low-density a-InGaZnO₄ model with ρ = 5.24 g·cm⁻³, O atom (bonded to 1 Ga and 3 Zn at 1.88 to 2.14 Å), defect-free, quenched sample 8 / DFT (r2SCAN) (remark: such values missed their lab check; a learned potential made the glass) / electric quadrupole coupling constant C_Q of the O-17 nucleus: 2.07 MHz / quadrupolar asymmetry: 0.64